DFT results

ωB97M-V/SMD//B3LYP-D4 predicts that the first transition state in the aqueous cleavage of the Si-O bond of Si(OH)3-OSiH3 (a cluster model of SiO2) by acid hydrolysis with H3O⁺ (3 further explicit waters, etchant at 1 mol/L, associative path; at this point: Si-O forms and H transfer) has a Wiberg bond order between the central Si and the leaving O of 0.47, an IAO atomic charge at the Si centre of 1.89 e, a net atomic charge of the leaving O from IAO population analysis of -0.88 e and a WBI of the forming Si–O bond of 0.34.